Simulation summary

crystal	symmetry	system	method	remark	result	observed
Ga3Cd	Cmmm	uniaxial strain ∥ [010]: +2%	BEEF-vdW	-	mean density of states in a window of roughly ±0.2 eV centred on E_F 0.406 states/eV per atom; ⟨v_F⟩ 10.98 10⁵ m/s; uniaxial stress (tension positive) 0.730 GPa	-
Cr2La2CSi2	I4/mmm	under 4 GPa	DFT-r2SCAN	-	relative change in volume ΔV/V_0 -7.092 %	-
Cd12Gd3Ca	P-6m2	-	DFT-HSE06	-	mean density of states in a window of roughly ±0.4 eV centred on E_F 0.425 states/eV per atom; spin polarisation of the electronic states near the Fermi level -9.61 %; highest spin moment of any atom 7.302 μB	-
Mo4N3	I4/mmm	-	SevenNet-0 (machine-learned potential)	-	formation energy -0.35 eV/atom	-
TlAuI4	C2/m	under 0.5 GPa	DFT-PBEsol	-	median of the energy distribution of optical transitions 1.575 eV	-
Pd2V5	I4/mmm	-	DFT-PBEsol	-	formation energy -0.16 eV/atom	-
Ga2AlP3	Cm	at 3 GPa	DFT-PBEsol	doubtful	electron band mass 0.28 m0	-
barium titanate	Pm-3m	cell parameters taken from BaTaO3	PET-MAD-S 1.6 (machine-learned potential)	-	isotropic aggregate V_P 6.694 km s⁻¹; shear sound speed (polycrystalline) 4.058 km s⁻¹; Debye temperature derived from elastic moduli 558.7 K	unstrained BaTiO3 (P4mm): longitudinal speed of sound = 5.5 km/s (sample density 5.6 g/cm3), transverse speed of sound = 3160 m/s, or 3.16 km/s (298 K, poled ceramic, constant D)